CuHgO2 (P21/c) | r²SCAN | mass density: 9.41 g/cm³ | E_hull (compound itself excluded from the hull): 42 meV/atom | atomisation energy per atom: 3.05 eV per atom